Simulation summary

r2SCAN+rVV10 predicts that a free-standing (-101) film of 8 cation layers cut from monoclinic (P21/c) Hf0.5Zr0.5O2 (Hf and Zr in alternate planes, 2×1 cell, bare) (remark: not checked against measurements; the k-mesh can miss a band edge) has an electron affinity E_vac − E_C (bulk E_C, avg. of both faces) of 2.44 eV.
one-shot HSE06 on r2SCAN+rVV10 orbitals and geometries gives an unsupported 10-cation-layer ZrO2 (-111) slab cleaved from the monoclinic P21/c phase (bare) (remark: not checked against measurements; the k-mesh can miss a band edge) an electron affinity E_vac − E_C (bulk E_C, avg. of both faces) of 2.59 eV.
one-shot HSE06 on r2SCAN+rVV10 orbitals and geometries gives an isolated slab with 6 metal-atom layers built from bulk ferroelectric Pca21 HfO2 in the (100) orientation (polar axis c, 1×2 cell, bare) (remark: not checked against measurements; the k-mesh can miss a band edge) an electron affinity E_vac − E_C (bulk E_C, avg. of both faces) of 2.54 eV.